First-principles data

Q: What does r²SCAN+D3(BJ) give for C_N in Sr3IrN3 (space group P6_3/m) (1 in every 12 substituted)?
A: The density of states within about 0.4 eV of the Fermi level is 0.546 states/eV per atom.

Q: What does HSE06 hybrid DFT give for the (110) surface of WAgCu (space group I4mm) (13.5 Å film)?
A: The work function is 4.31 eV.

Task: estimate the HSE06 hybrid DFT result for ordered Mg1.5Cd0.5Hf2Pt3 (space group Pm).
Answer: volume 18.7 Å³/atom

Q: What does DFT (PBEsol) give for Ta_Nb in Nb3Rh (space group Pm-3n) (1 in every 24 substituted)?
A: The substitution energy is -0.08 eV.